Crystal; Space group; System; Functional; Remark; Result
MgLa3Pt2AuIn2; Amm2; Ge-on-In substitution (Ge(In)), substitution level 1/8; r2SCAN+D3(BJ)-ATM; -; electronic DOS in a window of about ±0.4 eV centered on the Fermi energy 0.594 states/eV per atom
Ni3Zn2B; C2/m; Ga-on-B substitution (Ga(B)), substitution level 1/6; r2SCAN+SOC; -; electronic DOS in a window of about ±0.4 eV centered on the Fermi energy 0.404 states/eV per atom
RuCoCu2Al6; P3m1; -; HSE12s; -; electronic DOS in a window of about ±0.4 eV centered on the Fermi energy 0.314 states/eV per atom
Ir3Zn; I4/mmm; -; r2SCAN+SOC; -; electronic DOS in a window of about ±0.4 eV centered on the Fermi energy 0.601 states/eV per atom
Ta2Rh3; Fdd2; neutral Rh vacancy (V(Rh)) (site 1 of 2), supercell size: 30 atoms; r2SCAN+D3(BJ); -; electronic DOS in a window of about ±0.4 eV centered on the Fermi energy 0.637 states/eV per atom
MoSn5; I4/mcm; neutral Mo vacancy (V(Mo)), supercell size: 24 atoms; hybrid DFT (HSE06); -; electronic DOS in a window of about ±0.4 eV centered on the Fermi energy 0.391 states/eV per atom
TiMoS2Se2; Pm; neutral S vacancy (V(S)) (site 2 of 4), supercell size: 24 atoms; DFT (r2SCAN); -; electronic DOS in a window of about ±0.4 eV centered on the Fermi energy 0.341 states/eV per atom
Mn6B2Si; Immm; neutral B vacancy (10-fold site), 36-atom cell; hybrid DFT (HSE06); -; "electronic DOS in a window of about ±0.4 eV centered on the Fermi energy 0.297 states/eV per atom; electron spin polarization in an energy window around E_F -17.45 %; total magnetization of the cell 68.27 μB; maximum site-projected spin moment 3.146 μB"
PuGa3; P63/mmc; Al-on-Ga substitution (Al(Ga)), substitution level 1/18; hybrid DFT (HSE06); not the ground state; "electronic DOS in a window of about ±0.4 eV centered on the Fermi energy 0.296 states/eV per atom; electron spin polarization in an energy window around E_F 1.45 %; total magnetization of the cell 30.03 μB; maximum site-projected spin moment 4.753 μB"
Pt2PdAl; Fmmm; Ge-on-Al substitution (Ge(Al)), substitution level 1/8; hybrid DFT (HSE06); -; electronic DOS in a window of about ±0.4 eV centered on the Fermi energy 0.390 states/eV per atom
Ca2Zn7Al; P-4m2; La substituting for Ca, 1 in 8; DFT (r2SCAN); -; electronic DOS in a window of about ±0.4 eV centered on the Fermi energy 0.415 states/eV per atom
FeCo8Ni; Pm; Ag-on-Fe substitution (Ag(Fe)), substitution level 1/4; GAM; -; "electronic DOS in a window of about ±0.4 eV centered on the Fermi energy 0.966 states/eV per atom; electron spin polarization in an energy window around E_F -73.36 %; total magnetization of the cell 66.35 μB; maximum site-projected spin moment 2.741 μB"